DFT results

Sn at the Σ13 (431)[-111] symmetric tilt grain boundary in bcc Mo, one solute atom per 1.01 nm² / PBEsol (remark: the same calculation in r2SCAN missed its lab check) / E_seg at the most favorable segregation site, relative to a substitutional site in bulk Mo (negative if bound): -0.75 eV